Computed values

1. TiVO4, (010) film, about 8 Å thick ({100} on the underlying tetragonal axes): PBEsol magnetic moment 0.11 μB per atom
2. monoclinic Bi₂Te₂Se (space group P2₁/m): HSE06 calculated smallest direct gap 0.916 eV; vs observed: Bi2Te2Se (R-3m): band gap = 0.3 eV